According to r2SCAN meta-GGA, the bcc Ta(110)/fcc Cu(111) interface (the lowest in energy of 3 small samples, listed from the bottom up, matched at 10:14 surface cells, strained by up to 1.6%, each crystal's close-packed rows turned from the last one's by 9°, with about 50% of the atoms exchanged at random between the two interfacial planes) (remark: the mixing is imposed, and needn't be stable) has a d_min(Ta–Cu) across the lower Ta/upper Cu interface of 2.43 Å.
At the r2SCAN meta-GGA level, Ta at the [11̄0]-tilt Σ11 (113) symmetric grain boundary in fcc Cu (substituting for Cu, 1.18 solute atoms per nm²) shows a shortest tantalum-copper distance of 2.59 Å, a Q_Bader of solute Ta of 1.20 e and a Δδ_n (normal expansion, relative to clean GB) of 0.08 Å.